Crystal & System & Method & Remark & Adsorption energy before reaction (negative if bound) [eV] \\
\hline
Si(100) 2×1 with both atoms of every dimer bearing one Br & etch step (*Si)2(*SiBr)SiBr + Br(g) → (*Si)(*SiBr)SiBr2 + *Si• (Br• breaking the Si-Si back bond), in-plane supercell area: 1.18 nm2 & rev-vdW-DF2//r2SCAN+rVV10 & not checked against measurements; without the halogen atom's spin-orbit coupling & -0.46 \\